gas-phase proton-transfer reaction Pt(CH2CHCH2)2 + HBr → Pt(CH2CHCH2)Br + CH3CHCH2 / CCSD(T)//ωB97X-D3(BJ) (remark: the same calculation in ωB97M-V missed its lab check on transition metals' reaction enthalpies) / H(products) − H(reactants) at 298 K -38.6 kJ mol⁻¹
the gas-phase oxidative addition Rh(Me-amd)(CO)2 + CH4 → RhH(Me-amd)(CH3)(CO)2, Me-amd: N,N'-dimethylacetamidinate / r²SCAN-D4//ωB97X-D3(BJ) (remark: the same calculation in ωB97M-V missed its lab check on transition metals' reaction enthalpies) / H(products) − H(reactants) at 298 K 93.5 kJ mol⁻¹